When SnSiC2 [P3m1] (+2.4% biaxial strain in the (0001) plane, other dimensions held) is calculated with RPBE, the electron effective mass is 0.39 m_e.